Calculated properties

r²SCAN predicts that CsZnBP2O8 (space group P-1) has an rms displacement of B along the a axis at 298 K of 0.088 Å, a √⟨u_b²⟩ of B at 298 K of 0.101 Å, a root mean square atomic displacement (B, ∥ c, 298 K) of 0.094 Å, an rms displacement of P along the a axis at 298 K of 0.090 Å, a √⟨u_b²⟩ of P at 298 K of 0.094 Å and a root mean square atomic displacement (P, ∥ c, 298 K) of 0.087 Å.

r²SCAN gives FePS (space group P21/c) an rms displacement of S along the a axis at 298 K of 0.054 Å, a √⟨u_b²⟩ of S at 298 K of 0.053 Å and a root mean square atomic displacement (S, ∥ c, 298 K) of 0.053 Å.

r²SCAN+U gives CoInF6 (space group P-1) an rms displacement of Co along the a axis at 298 K of 0.103 Å, a √⟨u_b²⟩ of Co at 298 K of 0.097 Å, a root mean square atomic displacement (Co, ∥ c, 298 K) of 0.085 Å, an rms displacement of In along the a axis at 298 K of 0.106 Å, a √⟨u_b²⟩ of In at 298 K of 0.101 Å and a root mean square atomic displacement (In, ∥ c, 298 K) of 0.088 Å.

r²SCAN+rVV10 predicts that ordered Zr0.5Ti0.5S3 (space group Pm) has an rms displacement of S along the a axis at 298 K of 0.097 Å, a √⟨u_b²⟩ of S at 298 K of 0.102 Å and a root mean square atomic displacement (S, ∥ c, 298 K) of 0.102 Å.

r²SCAN predicts that CuZn(SO4)2 (space group P21/c) has an rms displacement of Cu along the a axis at 298 K of 0.111 Å, a √⟨u_b²⟩ of Cu at 298 K of 0.090 Å, a root mean square atomic displacement (Cu, ∥ c, 298 K) of 0.077 Å, an rms displacement of Zn along the a axis at 298 K of 0.090 Å, a √⟨u_b²⟩ of Zn at 298 K of 0.096 Å and a root mean square atomic displacement (Zn, ∥ c, 298 K) of 0.090 Å.

r²SCAN+U gives MgMn(CO3)2 (space group R-3) a root mean square atomic displacement (Mg, ∥ c, 298 K) of 0.081 Å, an rms thermal displacement of Mg atoms normal to the c axis at 298 K of 0.075 Å, a root mean square atomic displacement (Mn, ∥ c, 298 K) of 0.083 Å, an rms thermal displacement of Mn atoms normal to the c axis at 298 K of 0.079 Å, a root mean square atomic displacement (C, ∥ c, 298 K) of 0.078 Å and an rms thermal displacement of C atoms normal to the c axis at 298 K of 0.070 Å.

r²SCAN predicts that Cu2InF6 (space group Pnnm) has an rms displacement of Cu along the a axis at 298 K of 0.136 Å, a √⟨u_b²⟩ of Cu at 298 K of 0.119 Å, a root mean square atomic displacement (Cu, ∥ c, 298 K) of 0.098 Å, an rms displacement of In along the a axis at 298 K of 0.124 Å, a √⟨u_b²⟩ of In at 298 K of 0.098 Å and a root mean square atomic displacement (In, ∥ c, 298 K) of 0.098 Å.

r²SCAN predicts that SrPdO3 (space group Cmcm) has an rms displacement of Sr along the a axis at 298 K of 0.064 Å, a √⟨u_b²⟩ of Sr at 298 K of 0.076 Å, a root mean square atomic displacement (Sr, ∥ c, 298 K) of 0.072 Å, an rms displacement of Pd along the a axis at 298 K of 0.050 Å, a √⟨u_b²⟩ of Pd at 298 K of 0.056 Å and a root mean square atomic displacement (Pd, ∥ c, 298 K) of 0.053 Å.

r²SCAN gives CsZr2(PO4)3 (space group R-3c) a root mean square atomic displacement (O, ∥ c, 298 K) of 0.098 Å and an rms thermal displacement of O atoms normal to the c axis at 298 K of 0.109 Å.

r²SCAN+rVV10 gives CaSc2Te4 (space group P2/m) an rms displacement of Te along the a axis at 298 K of 0.099 Å, a √⟨u_b²⟩ of Te at 298 K of 0.098 Å and a root mean square atomic displacement (Te, ∥ c, 298 K) of 0.104 Å.

r²SCAN predicts that ZnCO3 (space group Pnma) has an rms displacement of Zn along the a axis at 298 K of 0.090 Å, a √⟨u_b²⟩ of Zn at 298 K of 0.082 Å, a root mean square atomic displacement (Zn, ∥ c, 298 K) of 0.092 Å, an rms displacement of C along the a axis at 298 K of 0.080 Å, a √⟨u_b²⟩ of C at 298 K of 0.075 Å and a root mean square atomic displacement (C, ∥ c, 298 K) of 0.077 Å.

r²SCAN+rVV10 gives K3Pb2PaS6 (space group C2/m) an rms displacement of K along the a axis at 298 K of 0.145 Å, a √⟨u_b²⟩ of K at 298 K of 0.136 Å, a root mean square atomic displacement (K, ∥ c, 298 K) of 0.133 Å, an rms displacement of Pb along the a axis at 298 K of 0.118 Å, a √⟨u_b²⟩ of Pb at 298 K of 0.117 Å and a root mean square atomic displacement (Pb, ∥ c, 298 K) of 0.119 Å.

r²SCAN predicts that ordered Ba0.8Sr0.2O (space group I4/m) has a root mean square atomic displacement (Ba, ∥ c, 298 K) of 0.093 Å, an rms thermal displacement of Ba atoms normal to the c axis at 298 K of 0.097 Å, a root mean square atomic displacement (Sr, ∥ c, 298 K) of 0.110 Å, an rms thermal displacement of Sr atoms normal to the c axis at 298 K of 0.087 Å, a root mean square atomic displacement (O, ∥ c, 298 K) of 0.119 Å and an rms thermal displacement of O atoms normal to the c axis at 298 K of 0.111 Å.

r²SCAN gives Ge2O3F2 (space group P-1) an rms displacement of Ge along the a axis at 298 K of 0.058 Å, a √⟨u_b²⟩ of Ge at 298 K of 0.054 Å, a root mean square atomic displacement (Ge, ∥ c, 298 K) of 0.059 Å, an rms displacement of O along the a axis at 298 K of 0.068 Å, a √⟨u_b²⟩ of O at 298 K of 0.066 Å and a root mean square atomic displacement (O, ∥ c, 298 K) of 0.068 Å.

r²SCAN gives Gd7YO12 (space group I212121) an rms displacement of O along the a axis at 298 K of 0.078 Å, a √⟨u_b²⟩ of O at 298 K of 0.078 Å and a root mean square atomic displacement (O, ∥ c, 298 K) of 0.078 Å.

r²SCAN gives Pb2WO5 (space group C2/m) an rms displacement of Pb along the a axis at 298 K of 0.115 Å, a √⟨u_b²⟩ of Pb at 298 K of 0.128 Å, a root mean square atomic displacement (Pb, ∥ c, 298 K) of 0.115 Å, an rms displacement of W along the a axis at 298 K of 0.098 Å, a √⟨u_b²⟩ of W at 298 K of 0.117 Å and a root mean square atomic displacement (W, ∥ c, 298 K) of 0.110 Å.

r²SCAN+rVV10 predicts that K3I2Br (space group P-3m1) has a root mean square atomic displacement (K, ∥ c, 298 K) of 0.177 Å, an rms thermal displacement of K atoms normal to the c axis at 298 K of 0.177 Å, a root mean square atomic displacement (I, ∥ c, 298 K) of 0.173 Å, an rms thermal displacement of I atoms normal to the c axis at 298 K of 0.174 Å, a root mean square atomic displacement (Br, ∥ c, 298 K) of 0.174 Å and an rms thermal displacement of Br atoms normal to the c axis at 298 K of 0.170 Å.

r²SCAN predicts that tetragonal zircon BiVO4 (space group I41/amd) has a root mean square atomic displacement (Bi, ∥ c, 298 K) of 0.089 Å, an rms thermal displacement of Bi atoms normal to the c axis at 298 K of 0.106 Å, a root mean square atomic displacement (V, ∥ c, 298 K) of 0.063 Å, an rms thermal displacement of V atoms normal to the c axis at 298 K of 0.087 Å, a root mean square atomic displacement (O, ∥ c, 298 K) of 0.101 Å and an rms thermal displacement of O atoms normal to the c axis at 298 K of 0.124 Å.

r²SCAN gives Ba3ZnSb2O9 (space group P63/mmc) a root mean square atomic displacement (O, ∥ c, 298 K) of 0.100 Å and an rms thermal displacement of O atoms normal to the c axis at 298 K of 0.101 Å.

r²SCAN+rVV10 gives C4H12N2NiO6S2 (space group P21/c) an rms displacement of O along the a axis at 298 K of 0.125 Å, a √⟨u_b²⟩ of O at 298 K of 0.145 Å, a root mean square atomic displacement (O, ∥ c, 298 K) of 0.125 Å, an rms displacement of S along the a axis at 298 K of 0.097 Å, a √⟨u_b²⟩ of S at 298 K of 0.115 Å and a root mean square atomic displacement (S, ∥ c, 298 K) of 0.104 Å.

r²SCAN predicts that SrScIrO6 (space group P312) has a root mean square atomic displacement (O, ∥ c, 298 K) of 0.112 Å and an rms thermal displacement of O atoms normal to the c axis at 298 K of 0.101 Å.

r²SCAN predicts that SmMg2H7 (space group P41212) has a root mean square atomic displacement (Sm, ∥ c, 298 K) of 0.091 Å, an rms thermal displacement of Sm atoms normal to the c axis at 298 K of 0.082 Å, a root mean square atomic displacement (Mg, ∥ c, 298 K) of 0.098 Å, an rms thermal displacement of Mg atoms normal to the c axis at 298 K of 0.090 Å, a root mean square atomic displacement (H, ∥ c, 298 K) of 0.154 Å and an rms thermal displacement of H atoms normal to the c axis at 298 K of 0.150 Å.

r²SCAN predicts that Mg2Al3CrS8 (space group R-3m) has a root mean square atomic displacement (Mg, ∥ c, 298 K) of 0.090 Å, an rms thermal displacement of Mg atoms normal to the c axis at 298 K of 0.091 Å, a root mean square atomic displacement (Al, ∥ c, 298 K) of 0.091 Å, an rms thermal displacement of Al atoms normal to the c axis at 298 K of 0.086 Å, a root mean square atomic displacement (Cr, ∥ c, 298 K) of 0.073 Å and an rms thermal displacement of Cr atoms normal to the c axis at 298 K of 0.078 Å.

r²SCAN gives Rb2PtF6 (space group P-3m1) a root mean square atomic displacement (Rb, ∥ c, 298 K) of 0.141 Å, an rms thermal displacement of Rb atoms normal to the c axis at 298 K of 0.130 Å, a root mean square atomic displacement (Pt, ∥ c, 298 K) of 0.113 Å, an rms thermal displacement of Pt atoms normal to the c axis at 298 K of 0.100 Å, a root mean square atomic displacement (F, ∥ c, 298 K) of 0.151 Å and an rms thermal displacement of F atoms normal to the c axis at 298 K of 0.140 Å.

r²SCAN predicts that Zr5CuBi3 (space group P63/mcm) has a root mean square atomic displacement (Zr, ∥ c, 298 K) of 0.075 Å, an rms thermal displacement of Zr atoms normal to the c axis at 298 K of 0.076 Å, a root mean square atomic displacement (Cu, ∥ c, 298 K) of 0.109 Å, an rms thermal displacement of Cu atoms normal to the c axis at 298 K of 0.085 Å, a root mean square atomic displacement (Bi, ∥ c, 298 K) of 0.077 Å and an rms thermal displacement of Bi atoms normal to the c axis at 298 K of 0.072 Å.

r²SCAN predicts that ScHf4N5 (space group I4/m) has a root mean square atomic displacement (Sc, ∥ c, 298 K) of 0.056 Å, an rms thermal displacement of Sc atoms normal to the c axis at 298 K of 0.056 Å, a root mean square atomic displacement (Hf, ∥ c, 298 K) of 0.053 Å, an rms thermal displacement of Hf atoms normal to the c axis at 298 K of 0.051 Å, a root mean square atomic displacement (N, ∥ c, 298 K) of 0.060 Å and an rms thermal displacement of N atoms normal to the c axis at 298 K of 0.059 Å.

r²SCAN gives Cs3AuGe4 (space group Pmmn) an rms displacement of Cs along the a axis at 298 K of 0.185 Å, a √⟨u_b²⟩ of Cs at 298 K of 0.216 Å, a root mean square atomic displacement (Cs, ∥ c, 298 K) of 0.179 Å, an rms displacement of Au along the a axis at 298 K of 0.155 Å, a √⟨u_b²⟩ of Au at 298 K of 0.151 Å and a root mean square atomic displacement (Au, ∥ c, 298 K) of 0.111 Å.

r²SCAN+rVV10 predicts that CuPt2F12 (space group P-1) has an rms displacement of F along the a axis at 298 K of 0.121 Å, a √⟨u_b²⟩ of F at 298 K of 0.119 Å and a root mean square atomic displacement (F, ∥ c, 298 K) of 0.119 Å.

r²SCAN+U gives MgNi4O8 (space group R-3m) a root mean square atomic displacement (Mg, ∥ c, 298 K) of 0.066 Å, an rms thermal displacement of Mg atoms normal to the c axis at 298 K of 0.080 Å, a root mean square atomic displacement (Ni, ∥ c, 298 K) of 0.071 Å, an rms thermal displacement of Ni atoms normal to the c axis at 298 K of 0.051 Å, a root mean square atomic displacement (O, ∥ c, 298 K) of 0.075 Å and an rms thermal displacement of O atoms normal to the c axis at 298 K of 0.065 Å.

r²SCAN gives La(HCO2)3 (space group R3m) a root mean square atomic displacement (O, ∥ c, 298 K) of 0.112 Å and an rms thermal displacement of O atoms normal to the c axis at 298 K of 0.133 Å.

r²SCAN predicts that TiO2-II has an rms displacement of Ti along the a axis at 298 K of 0.068 Å, a √⟨u_b²⟩ of Ti at 298 K of 0.067 Å, a root mean square atomic displacement (Ti, ∥ c, 298 K) of 0.066 Å, an rms displacement of O along the a axis at 298 K of 0.071 Å, a √⟨u_b²⟩ of O at 298 K of 0.073 Å and a root mean square atomic displacement (O, ∥ c, 298 K) of 0.069 Å.

r²SCAN+rVV10 predicts that GdOBr (space group P4/nmm) has a root mean square atomic displacement (Gd, ∥ c, 298 K) of 0.101 Å, an rms thermal displacement of Gd atoms normal to the c axis at 298 K of 0.071 Å, a root mean square atomic displacement (O, ∥ c, 298 K) of 0.110 Å, an rms thermal displacement of O atoms normal to the c axis at 298 K of 0.073 Å, a root mean square atomic displacement (Br, ∥ c, 298 K) of 0.108 Å and an rms thermal displacement of Br atoms normal to the c axis at 298 K of 0.112 Å.